First-principles data

r2SCAN+rVV10 gives Ta2Si (space group No. 140) a volume of 16.0 A^3/atom.
OFR2 predicts that MgTaNi2 (space group No. 123) has an average DOS within approximately ±0.2 eV of the Fermi level of 0.554 states/eV per atom and an average electron speed at the Fermi level of 3.989 10⁵ m/s.
SCAN gives Heusler ZrPd2Al (ε_biax = +3% in the (001) plane, all other strains zero) an average DOS within approximately ±0.2 eV of the Fermi level of 0.641 states/eV per atom, an average electron speed at the Fermi level of 4.401 10⁵ m/s, an energy relative to the unstrained structure of 29.03 meV per atom and a mean biaxial stress (tension positive) of 9.029 GPa.
GGA-PBEsol predicts that AuAgBr6 (space group P312) has a G_VRH of 8.13 GPa, an E_VRH of 22.47 GPa, an elastic stiffness coefficient c11 of 40.73 GPa, an elastic stiffness coefficient c12 of 24.50 GPa, an elastic stiffness coefficient c13 of 26.43 GPa and an elastic stiffness coefficient c33 of 50.37 GPa.
LDA+U predicts that SrGdO4 (space group No. 8) (using the SrLaO4 cell parameters) (remark: doubtful: the cells may be in different spin or electronic states, so their differences needn't come from the stated change) has a calculated bandgap of 0.00 eV.
GGA-PBEsol predicts that AgSn3 (space group No. 123) has an in-plane ρλ product of 8.471 10⁻¹⁶ Ω m², a Poisson's ratio νH in the Hill approximation of 0.439 and a polycrystalline P-wave velocity of 2.913 km/s.
r²SCAN gives SrPbWO6 (space group No. 149) (remark: without LO-TO splitting) a top zone-centre optical mode of 767 cm⁻¹.
optB88-vdW gives ilmenite-type NiTiO3 (remark: not the ground state; doubtful: it includes the strain energy of another functional's geometry) a formation energy per atom of -2.40 eV/atom. As measured, NiTiO3 (R-3) has a formation enthalpy of -2.4924 eV/atom (298 K).
MS0 predicts that IrRu3 (space group P63/mmc) has an average DOS within approximately ±0.2 eV of the Fermi level of 0.811 states/eV per atom.
GFN1-xTB (tight binding) gives Al5As4Sb (space group I-4) (+1.6% uniaxial strain along [001]) a volume of 22.4 A^3/atom.
MACE-MPA-0 (machine-learned potential) predicts that CsNaCdO2 (space group No. 12) has a lowest zone-center optical phonon frequency (negative if imaginary) of 16.52 cm⁻¹.
GGA-PBEsol gives HfTiIr2 (space group No. 74) a bulk modulus K of 224 GPa.
rVV10 predicts that Hf2SnS6 (space group No. 164) (under 1 GPa pressure) has a lowest zone-center optical phonon frequency (negative if imaginary) of 23.07 cm⁻¹.
HSE06+D3(BJ) gives In2SiGeS6 (space group No. 8) a bulk modulus K of 39 GPa.
r²SCAN gives Ag2Cd2I3Cl3 (space group Cm) a formation energy per atom of -0.84 eV/atom.
HSE06+D3 predicts that SeS (space group No. 1) (biaxial ε∥ = +3%, (010) plane) has a calculated minimum direct band gap of 2.622 eV, an energy relative to the unstrained structure of 8.342 meV per atom and a mean biaxial stress (tension positive) of 1.548 GPa.